compound, symmetry, case, functional, result
trirutile-type MgBi2O6(001) surface, -, 4.9 Å thick film, LAK, electron affinity χ 5.8 eV
LaAg5, F-43m, "neutral La(Ag) (16-fold site), periodic cell with 24 atoms", LDA, electronic DOS in a window of about ±0.4 eV centered on the Fermi energy 0.565 states/eV per atom